Computed values

InGaZnO4 (amorphous, quench rate = 3 K/ps), Zn atom (with a share of the trapped electrons; neighbours O at 1.89 and 1.95 Å; nearest metal Ga at 2.34 Å; 2.74 Å from the defect) at interstitial H (charge -1; as a hydroxyl; nearest metals Ga at 2.4 Å, Zn at 2.5 Å, Ga at 2.5 Å, Zn at 2.7 Å and Zn at 2.8 Å) by r2SCAN (remark: such values missed their lab check; a learned potential made the glass; it may ionize in a larger cell; metals trap two of the electrons, and in HSE06 such forms are almost never as stable as charge +1; includes a lasting rearrangement of the glass) => ⁶⁷Zn NMR quadrupolar coupling parameter C_Q 47.3 MHz, η (EFG) 0.72